First-principles data

We ran PBEsol+D3(BJ) on the neutral Cuᵢ defect in monoclinic Si₅C₄Ge (Cm) (30-atom cell, from the pure elements) (remark: doubtful: it includes the strain energy of another functional's geometry) and found that its formation energy is 2.94 eV.